monoclinic MgHg4Se2S2Te (C2, no. 5) was studied in HSE06 (remark: doubtful: it includes the strain energy of another functional's geometry), where its energy of mixing from MgHg4S4Te and MgHg4Se4Te in the I-4m2 structure equals -7.672 meV/atom. orthorhombic MgHg4Se3STe (C222_1, no. 20) was studied in HSE06 (remark: doubtful: it includes the strain energy of another functional's geometry), where its energy of mixing from MgHg4S4Te and MgHg4Se4Te in the I-4m2 structure equals -8.930 meV/atom.